When GaAl₅Sb₆ (P31m) is calculated with r2SCAN+rVV10, the bulk modulus is 57 GPa.

When Mg₂Sc₂Te₅ (P6₃/mmc) is calculated with r2SCAN, the bulk modulus is 27 GPa.

We ran r2SCAN on Li₂ZrO₃ (C2/m) and found that its bulk modulus is 98 GPa.

We ran r2SCAN on Ce4PtO9 (Fmmm) and found that its bulk modulus is 183 GPa.

When CuAlSi2P4 (I-4) is calculated with r2SCAN, the bulk modulus is 103 GPa.

When Dy₂Se₂S (Immm) is calculated with r2SCAN+rVV10, the bulk modulus is 53 GPa.

We ran r2SCAN on Ca₂Mg₃AgAs₄ (P3̄m1) and found that its bulk modulus is 55 GPa.

We ran r2SCAN on Ag₂Cu₂TeO₆ (C2/m) and found that its bulk modulus is 57 GPa.